Hg2 Mg1 Te3 (Cc) (temperature: 300) was studied in Boltzmann equation in the hybrid HSE06, where its average lattice thermal conductivity at 300 K from the Boltzmann transport equation (HSE06) equals 0.956 W/m·K and its avg. phonon linewidth/frequency (300 K, BTE, HSE06) equals 4.96 %.
Mn1 Mo1 O6 Te1 (P2_12_12) was studied in r2SCAN+U+rVV10 (remark: without LO-TO splitting), where its highest Γ-point phonon frequency equals 971 cm⁻¹.
Ba1 Ge1 Li2 Se4 (I-42m) was studied in Boltzmann equation in r2SCAN, where its coherence fraction κC/(κP + κC) at 300 K from r2SCAN BTE calculations equals 4.66 %, its max-to-min anisotropy ratio of the phonon thermal conductivity at 300 K from r²SCAN BTE calculations equals 1.15, its κ_lat along the lowest-conductivity axis (T = 300 K, r²SCAN) equals 2.09 W/m·K, its r2SCAN BTE mode-averaged phonon linewidth normalized by frequency at 300 K equals 2.44 % and its isotropic average of the lattice thermal conductivity tensor at 300 K (Boltzmann transport, r2SCAN meta-GGA) equals 2.31 W/m·K.
Cu2 Mo1 O5 (C2/m) was studied in HSE06, where its computed energy band gap equals 3.07 eV.
Mg1 Nb1 Pd6 (P4/mmm) was studied in r2SCAN, where its enthalpy of formation equals -0.52 eV per atom.
Within HSE06, Ge1 N4 Sn1 Zn2 (Pmn2_1) is found to have a computed energy band gap of 1.98 eV.
Within r2SCAN, an Al2 Ga1 Ti1(212) slab (P4/mmm) is found to have a surface energy γ of 1.20 J/m².
an Al1 O5 Ti2(110) slab (Cmcm) was studied in r2SCAN, where its work function equals 3.65 eV.
Within r2SCAN, ternary skutterudite Ge3Ir2Se3 (R-3) is found to have a κph,a (300 K, r2SCAN BTE) of 9.95 W/m·K, a component of the lattice thermal conductivity tensor along b at 300 K (DFT-r2SCAN, BTE) of 9.95 W/m·K, a lattice thermal conductivity along the c axis at 300 K (BTE, r2SCAN) of 9.37 W/m·K, a phonon mean free path at 50% cumulative lattice thermal conductivity at 300 K (BTE, r2SCAN) of 119.2 nm, an isotopically pure average lattice thermal conductivity at 300 K (r2SCAN, BTE) of 10.02 W/m·K and a Γ_4ph/Γ_total of heat-carrying phonons at 300 K (r2SCAN, BTE) of 2.0 %.
Within r2SCAN, Li3 Pr1 S3 (R-3) is found to have a static dielectric constant ε0 of 10.8.
Ca2 In1 N4 Sb1 (Pmn2_1) was studied in HSE06, where its computed energy band gap equals 2.02 eV.
Ca2MnO4 (I41/acd) was studied in r2SCAN, where its bulk modulus equals 158 GPa.
CaCu2O3 (Cmmm) (temperature: 300, mass of: Ca, mass: 87.6) was studied in Boltzmann equation in r2SCAN+U, with Ca's mass set to 87.6, where its average phonon linewidth-to-frequency ratio at 300 K from the r2SCAN+U Boltzmann transport equation with the mass of one element modified equals 4.07 %, its coherence fraction κC/κL at 300 K (r2SCAN+U, BTE, one element's mass changed) equals 8.65 %, its τ_4ph⁻¹/τ_tot⁻¹ of heat-carrying modes (300 K, BTE, r²SCAN+U, modified mass for one element) equals 13.2 % and its κ-weighted median phonon MFP at 300 K with mass substitution on one element (Boltzmann transport, r2SCAN with Hubbard U) equals 6.0 nm.
Within r2SCAN+rVV10, Ca1 N2 Zn2 (P-3m1) is found to have a magnetic moment per atom of 0.00 μ_B/atom.
As measured, Rb2MoO4 (C2/m) has a formation enthalpy of -1493.7 kJ/mol. Rb2MoO4 (Pnma) was studied in r2SCAN+U, where its enthalpy of formation equals -2.18 eV per atom.
Within ensemble Monte Carlo (on r2SCAN's valleys corrected by HSE06), ZnAlAsS (R3m) is found to have an electron v_avg from x = 0 to 50 nm under an applied field of 100 kV/cm of 2.35 10⁷ cm/s and an electron drift velocity at 100 kV/cm of 1.17 10⁷ cm/s.
Within r2SCAN, As3 Sc4 Se1 (Cmmm) is found to have a magnetic moment per atom of 0.00 μ_B/atom.
The (001) surface of tetragonal PbTiO3 (P4mm) was studied in r2SCAN (remark: may be polar), where its surface energy γ equals 2.24 J/m².
Within r2SCAN, Ba1 Mn2 O4 (P2_1/m) is found to have an average volume per atom of 13.9 Å3/atom.
Within strained cells' levels (r2SCAN, without spin-orbit coupling), InTe (P63/mmc) is found to have an electron DP constant of 2.3 eV.
Within r2SCAN+rVV10, La1 Rh1 S3 (Pnma) is found to have a bulk modulus of 104 GPa.
In experiments on KBr (Fm-3m), the band gap is 7.5 eV (NaCl structure, approximate value). Within r2SCAN+rVV10, NaCl-type KBr is found to have a computed energy band gap of 5.05 eV.
Au2Sb (P-3m1) was studied in r2SCAN+rVV10, where its mass per unit volume equals 13.14 g/cm^3, its energy of cohesion equals 3.39 eV per atom and its Fermi-level density of states equals 0.387 per eV per atom.
Within r2SCAN, Br2 Cr1 I4 Mn2 (C2/m) is found to have an enthalpy of formation of -0.88 eV per atom.